DFT results

Compound	Space group	Case	Method	N height above the topmost atom of the film [Å]	d_min(N_ads–Os) [Å]
Os	P6_3/mmc	freestanding 0.65 nm (0001) film, thickness: 3 atomic layers, adsorbate: N (ordered, top side only), coverage: 7.7 atoms/nm²	r²SCAN	1.14	1.95